Calculations on Sc2IrSi2 (P4/mbm) with DFT-r2SCAN yield a real part of the dielectric function at 633 nm of 10 and an imaginary dielectric function ε2(633 nm) of 15. Calculations on Y₄PtGe₈ (Pmm2, #25) with DFT-r2SCAN yield a real part of the dielectric function at 633 nm of 2.4 and an imaginary dielectric function ε2(633 nm) of 19.